LAK on r2SCAN geometries gives an O atom (bonded to 4 In at 2.13 to 2.31 Å) in amorphous In-Ga-Zn oxide (In:Ga:Zn = 10:1:1) (defect-free, quenched sample 6) (remark: such values missed their lab check; a learned potential made the glass) a ¹⁷O quadrupolar coupling constant C_Q of -1.65 MHz.

r2SCAN with a full core hole predicts that an O atom (neighbours Ga at 1.81 Å (which has 4 O), Zn at 2.01 Å (4 O), Zn at 2.09 Å (4 O), Zn at 2.13 Å (5 O)) in amorphous In-Ga-Zn oxide (In:Ga:Zn = 2:1:3) (defect-free, quenched sample 5, 1 eV broadening, energy scale calibrated to ZnO's measured peak) (remark: such values missed their lab check; a learned potential made the glass) has an oxygen K-edge XAS onset (0.25 Mb cross-section threshold) of 532.12 eV, an intensity-weighted mean energy of the O K-edge absorption (528–548 eV) of 538.45 eV, a location of the 1st of 3 maxima in the O K-edge absorption cross-section of 534.2 eV, an energy of the 2nd of 3 peaks in the O K-edge XANES of 536.0 eV and an oxygen K-edge NEXAFS peak position (3rd peak out of 3) of 538.0 eV.

r2SCAN with semicore states gives a Ga atom (bonded to 4 O at 1.80 to 1.88 Å) in In-Ga-O in the amorphous phase (In:Ga at. ratio 1:1) (melt-quench model no. 5, without defects) (remark: such values missed their lab check; a learned potential made the glass) a C_Q (e²qQ/h) of ⁷¹Ga of 14.0 MHz.

r2SCAN with HSE06 band edges predicts that Ti on Dy's site in Dy2O3 [Ia-3] (on the 8a site with 6 O neighbours at a mean 2.28 Å, with the pure elements as reservoirs) (remark: the guest's 4f shell is frozen; not checked against measurements) has a formation energy with the Fermi level at midgap of 1.07 eV.

RPBE ΔSCF on r2SCAN+rVV10 geometries predicts that a Cl atom (in Cl5W; bonded to W, and to Si of the surface; one of 2 alike) of reacted WCl6 (split into Cl5W (on Co and Si) and Cl (on Si)) on clean CoSi$_2$(111) surface with Si–Co–Si trilayer termination (adsorption density 0.91 nm⁻²) (remark: not checked against measurements; other products may be lower) has a Cl 2p3/2 binding energy shift relative to Cl bonded to W in gas-phase WCl$_6$ (work function of the adsorbate-free surface added) of -1.56 eV.

r2SCAN ΔSCF on r2SCAN+rVV10 geometries gives a surface Cu atom (bonded to 9 Cu, and to O of the adsorbate; 0.1 Å above the adsorbate-free surface's top heavy atom) beside intact adsorbed SiPh(OMe)3 on bare Cu(111) surface (adsorption density 0.67 nm⁻²) (remark: its lab check passed, but had no case like this) a Cu 2p3/2 core-level binding energy (CLBE, Fermi-level reference, aligned to one measured peak) of 932.52 eV, a Cu 2p3/2 core-level shift with respect to the substrate line of -0.28 eV, an initial-state contribution to the substrate-referenced copper 2p3/2 binding-energy shift of -0.38 eV and a relaxation contribution to the Cu 2p3/2 chemical shift with respect to the substrate peak of 0.10 eV.

LAK with a full core hole on r2SCAN geometries gives an O atom (neighbours Ga at 1.97 Å (which has 4 O), In at 2.17 Å (5 O), In at 2.22 Å (6 O), In at 2.24 Å (5 O); 2.65 Å from the defect) at an O vacancy (charge 0; the missing O was bonded to 4 In; nearest metals In at 1.8 Å, In at 1.9 Å, In at 2.4 Å, In at 2.5 Å and Ga at 3.5 Å) in In-Ga-O in the amorphous phase (In:Ga at. ratio 2:1) (remark: such values missed their lab check; a learned potential made the glass) an O K-edge XANES onset shift (same atom, with defect minus without) of -0.19 eV and a centre-of-gravity shift of the O K-edge absorption spectrum with respect to the same atom in the defect-free cell of -0.19 eV.

DD-r2SCAN gives a pair made of a Li interstitial and a substitutional Ga atom ($\mathrm{Li_{i}}$–$\mathrm{Ga_{Ge}}$) in Ge (energetically preferred configuration in each charge state) a V$_{rel}$ (q = 0) of 7.5 Å3, a formation energy sensitivity to equibiaxial tensile strain in the (001) plane for the defect with charge 0, ∂E$_{form}$/∂ε of -45 meV/%, a minimum ∂E$_{form}$/∂ε over orientations, uniaxial tension along [110] with lateral relaxation, charge state 0 of -24 meV/% and a maximum ∂E$_{form}$/∂ε over orientations, uniaxial tension along [110] with lateral relaxation, charge state 0 of -20 meV/%.

HSE06 gives a pair made of a C-on-Al substitution and a C-on-Al substitution ($\mathrm{C_{Al}}$–$\mathrm{C_{Al}}$) in α-Al$_2$O$_3$ (charge +3, spin 1/2, about C1 symmetry, nucleus: Al with 6 O at 1.81 to 2.19 Å, 1.9 Å from the atom with the most spin) (remark: the isotropic part lacks core polarization) a ²⁷Al isotropic hyperfine coupling constant of -17.9 MHz and a ²⁷Al dipolar hyperfine coupling b (A$_∥$ = a$_{iso}$ + 2b) of 1.12 MHz.

LC-ωPBE-D3(BJ)/SMD//B3LYP-D4 gives the aqueous cleavage of the Si-O bond of Si(CH3)2(OH)-OSi(OH)3 (a cluster model of a low-k organosilicate) by OH⁻ with N(CH3)4⁺ (3 further explicit waters, etchant at 1 mol/L, its parts already together, associative path) (remark: this method missed its lab check) a Gibbs free energy barrier at 25 °C (largest rise from the reactants or any preceding minimum) of 89.8 kJ mol⁻¹ and a log10 of the pseudo-first-order Eyring rate constant per bond in s⁻¹ at 25 °C and 1 mol/L preassociated etchant of -2.9.

r²SCAN predicts that zb-GaN:Be,Ti with Be on 12.5% and Ti on 12.5% of cation sites (fully relaxed, single Ga$_{36}$Be$_6$Ti$_6$N$_{48}$ SQS) (remark: not checked against measurements) has an energy difference from the wurtzite phase, E − E$_{wurtzite}$ of -2.1 meV per formula unit.

DD-r2SCAN predicts that Al on Si's site next to Si on Hf's site in HfSiO4 [I41/amd] (in its lowest form at each charge) (remark: the supercell may bias an open shell's anisotropy; not checked against measurements) has a lowest principal elastic dipole moment at charge -2 and E$_F$ = E$_v$ (positive sign: defect expands the lattice) of 6.5 eV, an intermediate principal value of the force dipole tensor (elastic dipole, positive for dilation of the crystal) in the -2 charge state, E$_F$ at the valence band top of 13.3 eV and a largest principal value of the elastic dipole tensor in charge state -2 with the Fermi level at the VBM (positive for lattice expansion) of 23.5 eV.

LAK ΔSCF on r2SCAN geometries predicts that an O atom (neighbours Zn at 1.94 Å (which has 4 O), Zn at 1.98 Å (4 O), In at 2.21 Å (6 O), In at 2.26 Å (5 O); 2.57 Å from the defect) at interstitial H (charge -1; as H on metal; nearest metals Zn at 1.7 Å, In at 2.0 Å, Zn at 2.5 Å, Zn at 3.2 Å and In at 3.3 Å) in amorphous In-Zn oxide (In:Zn = 5:1) (remark: not checked against measurements; a learned potential made the glass; usually not the lowest form at this charge; without the cell's charged background, about 0.2 eV higher per unit of positive charge) has a XPS chemical shift ΔE$_b$ of the O 1s level relative to its mean in the defect-free film of -0.29 eV.

rev-vdW-DF2 predicts that (CH3)2NNH2* to N(CH3)2* + NH2* conversion on a chd-precovered Ru(0001) surface (1.9 chd per nm²) (1.59 nm² cell, chd: 1,3-cyclohexadiene) (remark: this method missed its lab check on clean surfaces' barriers; any barrier to entering the layer is left out) has a saddle-point energy with respect to the gaseous reactant of -1.01 eV.

RPBE//rev-vdW-DF2 gives the reaction CHNH2* → CNH2* + H* on Al-terminated D023-ZrAl3(110) a transition-state energy relative to the adsorbed reactant of 0.97 eV.

DD-PBE0 on HSE06 geometries gives Mg on Si's site next to interstitial C in 4H-SiC [P63mc] (4H polytype, charge +1, spin 1/2, on the quasi-cubic site of Si, about Cs symmetry, nucleus: Si with 4 C at 1.87 to 1.88 Å, 2.52 Å from the atom with the most spin, mean of 2 alike) (remark: the isotropic part lacks core polarization) a ²⁹Si isotropic hyperfine coupling constant of -43.4 MHz and a ²⁹Si dipolar hyperfine coupling T (A∥ = a$_{iso}$ + 2T) of -1.88 MHz.

r2SCAN+rVV10 gives the band of the antisymmetric N-H stretch of weakly hydrogen-bonded NH2 bonded to Hf and Si (mixed with the N-H stretch of weakly hydrogen-bonded NH bonded to two Si; one mode per cell) at the reacting site after the step N-H* + Hf(NMe2)4 → N-Hf(NMe2)3* + HNMe2 on NH$_2$/NH-terminated β-Si$_3$N$_4$(0001) (6.0 NH$_2$ nm⁻², 6.0 NH nm⁻²) (A$_{cell}$ = 1.5 nm²) (remark: not checked against measurements; the product may have lower forms) an out-of-plane IR intensity per cell of 4.8 km/mol.

r2SCAN ΔSCF on HSE06 geometries predicts that an O atom (bonded to 2 Ga at 1.86 to 1.91 Å, 1 Zn at 1.93 Å and 1 In at 2.27 Å; 4.5 Å from the defect's centre; 4.8 Å into the amorphous InGaZnO4 from the interface) at an O vacancy with added 2 H (charge +2; 5.1 Å into the amorphous InGaZnO4 from the interface) in a stack of a-HfO$_2$ on a-InGaZnO$_4$ (remark: atoms' shifts narrowly missed their lab check; one small model of the interface; includes a wider rearrangement of the stack; the passivant doesn't stay bonded at the defect) has an O 1s CLS vs. mean BE inside defect-free a-InGaZnO$_4$ of 0.48 eV.

r2SCAN+rVV10 with HSE06 band edges predicts that a P-on-S substitution ($\mathrm{P_{S}}$) in rock-salt PbS (Δμ$_i$ = 0 for all elements, relative to the elemental phases) (remark: not checked against measurements) has a formation energy with the Fermi level at midgap of 1.51 eV and a favored charge state for the Fermi level at the gap center of -1 e.

HISS predicts that Cu on Ga's site in zinc-blende GaP [F-43m] (net spin 1 μB at charge -1 and 0 μB at charge -2) (remark: such values missed their lab check) has a vertical emission energy for radiative capture of an electron by the defect in charge state -1 of 1.45 eV, a vertical optical ionization energy, electron to the conduction band, initial charge state -2 of 1.76 eV, a classical (Franck-Condon) emission energy for radiative hole capture at charge -2 of 0.79 eV and an E$_{opt}$ (vertical), hole photoionization to the valence band from charge -1 of 1.09 eV.

r²SCAN gives interstitial O near the interface of amorphous SiO2 on amorphous InGaZnO4 (model 2) (5.2 Å into the amorphous InGaZnO4 from interface 2, bonded to 1 O at charge +2, bonded to 1 Si + 2 Zn at charge -2, Fermi level at the VBM of amorphous InGaZnO4, against O2 molecules) (remark: one site in one model; the defect moves or rebonds away from this site; not checked against measurements) a defect formation energy in charge state 0 of 1.07 eV.

HSE06 predicts that a pair made of a H interstitial and an Y-on-Hf substitution ($\mathrm{H_{i}}$–$\mathrm{Y_{Hf}}$) in monoclinic HfO$_2$ (charge state -1, total spin 1/2, approximate point group C1) (remark: this charge is never the stable one) has a net unpaired spin on all hydrogen atoms combined of 0.01 electrons, a net unpaired spin on all hafnium atoms combined of 0.64 electrons, a net unpaired spin on all oxygen atoms combined of 0.35 electrons and a net unpaired spin on all yttrium atoms combined of 0.00 electrons.

harmonic transition-state theory on optB88-vdW//rev-vdW-DF2 gives the surface reaction CH$_2$CCHCCH(ads) → CH$_2$CCHCC(ads) + H(ads) on ScSi(010) with mixed Sc/Si termination (c < a < b) (remark: the same calculation in rev-vdW-DF2 missed its lab check on barriers) a log₁₀ of the forward rate constant k$_f$ (s⁻¹) at 200 °C of -0.5, a log₁₀ of the forward rate constant k$_f$ (s⁻¹) at 300 °C of 2.0, a log₁₀ of the forward rate constant k$_f$ (s⁻¹) at 400 °C of 3.8, a 300 °C reverse rate constant per site at unit coverages, log10(k/s⁻¹) of 4.1 and a log10 of the fraction of gas-phase collisions with the surface that lead to reaction at 300 °C of 0.0.

HSE06 on r2SCAN geometries gives 3C-SiC (F-43m) with B on 3.12% of the C sites (1.5×10²¹ cm⁻³) (periodic array of neutral dopants, at the undoped r2SCAN lattice, no spin-orbit coupling) (remark: not checked against measurements; unreliable, as the coarse k-mesh may polarize the carriers falsely; its carriers are neither clearly free nor bound) a conduction-band-edge spin splitting ΔE$_c$ (minority − majority) of 0.005 eV.